[optB86b-vdW on r2SCAN geometries] zirconium diboride (space group P6/mmm), Ti at the Zr position, chemical potentials bounded by the elemental phases or spontaneous vacancy formation, competing compounds not considered (remark: not checked against measurements; may not be converged with the cell's size): solution energy of Ti under Zr-rich conditions, relative to bulk Ti = 0.30 eV, solution energy of Ti under B-rich conditions, relative to bulk Ti = -2.86 eV
[RPBE ΔSCF on r2SCAN+rVV10 geometries] bare Co(0001) slab, surface Co atom (bonded to 9 Co, and to N of the adsorbate; 0.2 Å above the adsorbate-free surface's top heavy atom) beside intact adsorbed HNMe2, areal coverage of 1.19 per square nanometer (remark: its lab check passed, but had no case like this; about the mean of a spin-split line): Co 2p3/2 binding energy shift relative to the substrate peak = -0.11 eV
[HSE06] hafnium silicate (space group I41/amd), defect pair of B at the Si position and a missing O atom, charge +2, spin 1/2, about Cs symmetry, nucleus: O with 1 B at 1.41 Å and 1 Hf at 2.25 Å, with the most spin: PAW-sphere p spin population of the atom = 0.628 electrons
[binary-encounter-Bethe (BEB) theory on G0W0 levels//ωB97X-D3(BJ)] gaseous SiMe(OMe), name: methoxo(methyl)silicon (remark: not checked against measurements): electron energy at the ionization cross section maximum = 70 eV
[PBEsol on HSE06 geometries] m-zirconia, Ag at the Zr position, charge -2, spin 1/2, about C1 symmetry, nucleus: Zr with 7 O at 1.97 to 2.28 Å, 3.84 Å from the atom with the most spin (remark: not checked against measurements; the sign means little, as η is near 1): quadrupolar coupling constant of ⁹¹Zr = 30.6 MHz
[PBEsol + Landauer transport] substitutional Mg on Al sites at the θ-CuAl2 (112)[1-10] symmetric tilt boundary, solute coverage of 1.21 nm⁻² (remark: the same calculation in r2SCAN missed its lab check on pure metals' clean boundaries; may include another fault beside the boundary; a lower structure may exist; may not be converged): RA_doped − RA_clean = 0.016 fΩ m², resistance–area product (RA) = 0.532 fΩ m², ⟨R⟩, average electron reflection probability = 35.3 %, Landauer–Büttiker conductance per unit area = 0.6647 ×10¹⁵ S/m²
[B2GP-PLYP-D3(BJ)//ωB97X-D3(BJ)] gas-phase dissociative ionization e⁻ + BMe3(OMe2) → BMe3⁺ + Me2O + 2 e⁻ (remark: not checked against measurements): thermodynamic threshold energy at 0 K = 9.96 eV
[r2SCAN+rVV10] bare ruthenium (0001) substrate, band of the antisymmetric Co-C stretch of CH bonded to two C and Co (one mode per cell) at the reacting site after the step CoCp(CO)2 → Co(C5H5)(CO)* + CO*, computational cell 1.0 nm² in area (remark: not checked against measurements; the product may have lower forms): out-of-plane IR intensity per cell = 0.0 km/mol